vdW-DF2 predicts that AlSc2 (P6_3/mmc, hexagonal) has a formation energy of -0.36 eV/atom.